An O atom (bonded to 3 In and 1 Zn at 2.04 to 2.23 Å) in amorphous InGaZnO4 (cooled at 270 K/ps) (defect-free, quenched sample 6) was studied in r2SCAN with semicore states (remark: such values missed their lab check; a learned potential made the glass), where its ¹⁷O quadrupolar coupling constant C_Q equals -3.57 MHz.
An O atom (bonded to 1 In and 2 Ga; to 1 In and 3 Ga without the defect; 2.75 Å from the defect) at an O vacancy holding one H (charge -1; as H on metal; the missing O was bonded to 3 In and 1 Ga; nearest metals In at 2.0 Å, Ga at 2.1 Å, In at 2.2 Å, In at 2.4 Å and Ga at 3.2 Å) in In-Ga-O in the amorphous phase (In:Ga at. ratio 1:1) was studied in DFT-r2SCAN (remark: such values missed their lab check; a learned potential made the glass; it may ionize in a larger cell; metals trap two of the electrons, and in HSE06 such forms are almost never as stable as charge +1), where its ¹⁷O quadrupolar coupling constant C_Q equals 3.29 MHz and its quadrupole asymmetry parameter η equals 0.65.
Within LAK on r2SCAN geometries, an O atom (bonded to 2 In and 1 Ga; 3.09 Å from the defect) at interstitial H (charge +1; as a hydroxyl; nearest metals Ga at 2.4 Å, In at 2.6 Å, In at 2.7 Å, In at 2.9 Å and In at 3.0 Å) in amorphous In-Ga-Zn-O (In:Ga:Zn = 1:2:1) (remark: such values missed their lab check; a learned potential made the glass) is found to have a ¹⁷O quadrupolar coupling constant C_Q of 3.77 MHz.
Within r2SCAN with semicore states, an O atom (bonded to 2 In and 1 Ga at 1.89 to 2.12 Å) in amorphous In-Ga-Zn oxide (In:Ga:Zn = 2:2:1) (defect-free, quenched sample 6) (remark: such values missed their lab check; a learned potential made the glass) is found to have a ¹⁷O quadrupolar coupling constant C_Q of 5.58 MHz.
Within LAK on r2SCAN geometries, an O atom (bonded to 4 Ga; 3.35 Å from the defect) at an O vacancy holding one H (charge +1; as H on metal; the missing O was bonded to 3 Ga; nearest metals Ga at 1.7 Å, Ga at 2.5 Å, Ga at 2.6 Å, Ga at 3.6 Å and Ga at 3.6 Å) in non-crystalline Ga2O3 (remark: such values missed their lab check; a learned potential made the glass; includes a lasting rearrangement of the glass) is found to have a ¹⁷O quadrupolar coupling constant C_Q of 2.64 MHz.
An O atom (bonded to 2 In and 1 Ga; 2.86 Å from the defect) at an O vacancy holding one H (charge +1; as H on metal; the missing O was bonded to 1 In and 2 Ga; nearest metals Ga at 2.1 Å, In at 2.3 Å, Ga at 2.7 Å, Ga at 3.3 Å and In at 3.5 Å) in In-Ga-O in the amorphous phase (In:Ga at. ratio 3:1) was studied in DFT-r2SCAN (remark: such values missed their lab check; a learned potential made the glass), where its ¹⁷O quadrupolar coupling constant C_Q equals 4.97 MHz and its quadrupole asymmetry parameter η equals 0.34.